crystal & symmetry & system & functional & remark & substitution energy E_sub [eV] \\
\hline
MoSnS₂Se₂ & P1 & Sb(S) (site 1 of 4), 1 in 12 & LDA & doubtful: it includes the strain energy of another functional's geometry & 0.2 \\
Bi₂RuZr₆ & P31m & Ti(Zr) (13-fold site), 1 in 18 & PET-OMAD-S (machine-learned potential) & - & 0.5 \\
Sc₂C (discandium carbide) & P3̄m1 & B(C), 1 in 9 & TM & doubtful: it includes the strain energy of another functional's geometry & 1.5 \\
CoZrSi & P2₁/m & As(Si) (next to 3 Co and 6 Zr), 1 in 12 & r²SCAN & - & -0.5 \\
Ba2MgGa4Al3 & C222 & In substituting for Ga (site 3 of 3), 1 in 12 & r2SCAN+rVV10+SOC & doubtful: it includes the strain energy of another functional's geometry & 0.1 \\
CdPbSeTe & R3m & S(Te), 1 in 7 & r²SCAN & - & -0.2 \\
Ca2Cu3O5 & Cmmm & Ag substituting for Ca, 1 in 8 & r²SCAN & - & 6.4 \\
rhombohedral BiAlO3 & R3c & Cu substituting for Bi, 1 in 8 & PBEsol & - & 3.8 \\
FeCaPN & P4/nmm & Cd(Ca), 1 in 8 & optB88-vdW & doubtful: it includes the strain energy of another functional's geometry & 4.2 \\
Ga8P3As4Sb & Pm & Se substituting for As (site 2 of 4), 1 in 8 & LDA & doubtful: it includes the strain energy of another functional's geometry & 0.2 \\
GaIn₂Sc₂N₅ & Immm & Cd(Sc), 1 in 6 & r2SCAN+rVV10 & - & 6.3 \\
ZnGeO₃ (zinc metagermanate) & Pnma & Co(Ge), 1 in 8 & PBEsol & doubtful & 2.9 \\
Bi₄Rh₂Mg & R3̄m & Pb(Mg), 1 in 4 & SevenNet-0 (machine-learned potential) & - & 0.8 \\
WB (tungsten monoboride) & C2/c & In(W), 1 in 14 & HSE06 & - & 4.1 \\
MnInCu₂Se₄ & I4̄2m & Mg(In), 1 in 4 & r²SCAN & - & -0.7 \\
Hf2ZrSiC4 & P3m1 & B substituting for Si, 1 in 4 & PET-OMat-S+D3(BJ) (machine-learned potential) & - & 1.7 \\
Ni₆ZrSi₄ & P6̄m2 & Sn(Si) (6-fold site), 1 in 12 & PBEsol & - & 1.8 \\
Mg5Rh6Cu & C2/m & Fe substituting for Rh (next to 2 Cu, 6 Mg and 6 Rh), 1 in 12 & HSE06 & doubtful: it includes the strain energy of another functional's geometry & 0.3 \\
SrCu2O3 & Cmmm & Li substituting for Cu, 1 in 12 & PET-OMat-S (machine-learned potential) & - & -2.0 \\
SnSi₃ & P3m1 & Sb(Si) (site 3 of 9), 1 in 27 & HSE06 & - & 0.8 \\
Cr₃Si (trichromium silicide) & Pm3̄n & Ta(Cr), 1 in 24 & HSE06 & - & -0.5 \\
Sr2CuO3 & Immm & Al substituting for Cu, 1 in 5 & HSE06 & - & -4.1 \\
Ru₂BiScO₆ & R3 & Mg(Sc), 1 in 4 & PET-OMat-S (machine-learned potential) & - & 2.2 \\
In₂Se (diindium selenide) & P6₃/mmc & Pb(In), 1 in 16 & TM & doubtful: it includes the strain energy of another functional's geometry & 0.0 \\
ZnAu₂Pd₉ & P4/mmm & Co(Pd) (site 1 of 4), 1 in 18 & PET-OMat-S (machine-learned potential) & - & 0.4 \\
hexagonal tungsten silicide & - & Au(Si), 1 in 18 & PET-OMat-S (machine-learned potential) & - & 1.4 \\
Hf3ZrS3Se5 & P1 & Cl substituting for Se (site 1 of 5), 1 in 10 & rev-vdW-DF2 & - & -0.7 \\
Zn₄Mg₄S₅Te₃ & P3m1 & Br(S) (site 3 of 5), 1 in 15 & SevenNet-0+D3(BJ) (machine-learned potential) & - & 0.2 \\
NbHf₄C₅ & R3̄m & P(C) (site 3 of 3), 1 in 20 & HSE06 & doubtful: it includes the strain energy of another functional's geometry & 0.8 \\
ScS (scandium monosulphide) & P6₃/mmc & Y(Sc), 1 in 18 & r2SCAN-L & doubtful: it includes the strain energy of another functional's geometry & 0.1 \\
Cu₂MgSiS₃Se & Cm & Br(S) (site 2 of 2), 1 in 12 & HSE06 & - & 1.8 \\
orthorhombic ruthenium diboride & - & Ge(Ru), 1 in 8 & MS1 & doubtful: it includes the strain energy of another functional's geometry & 4.4 \\